Within PBEsol, O_C (site 1 of 2) in Nb4AlC3 MAX phase (16.7% O-doped) is found to have a near-Fermi-level density of states (DOS, window half-width ≈ 0.4 eV) of 0.396 states/eV per atom.